trigonal KNiGaF₆ in P312 | r2SCAN+U | density: 3.48 g/cm³ | energy above competing phases: 6 meV/atom